Computed values

| Crystal | System | Method | Remark | Isotropic component of the germanium-73 hyperfine tensor [MHz] | ⁷³Ge axial hyperfine parameter b (defined by A∥ = a + 2b) [MHz] |
|---|---|---|---|---|---|
| germanium (Ge) | N-O pair (N_Ge–O_i), at the measured lattice, charge 0, spin 1/2, about C1 symmetry, nucleus: Ge with 3 Ge at 2.45 Å, with the most spin | PBEsol on HSE06 geometries | the isotropic part lacks core polarization | -128 | -15.5 |
| rutile germanium dioxide | Tc replacing Ge (Tc_Ge), charge 0, spin 3/2, about D2h symmetry, nucleus: Ge with 6 O at 1.86 to 1.91 Å, 3.46 Å from the atom with the most spin, mean of 4 alike | HSE06 | the isotropic part lacks core polarization | -1.65 | -0.14 |